[DFT (PBEsol)] YAu4Ga (space group Cmmm), on the lattice of YCu4Ga: mean distance to the nearest neighbour = 2.526 Å, mean distance from the Au site to its first shell of neighbours = 2.512 Å
[r²SCAN+rVV10] trigonal CGe2Pb (space group #156), keeping the SnGe2C lattice: mean distance to the nearest neighbour = 2.223 Å, mean distance from the Pb site to its 4 nearest neighbours = 2.900 Å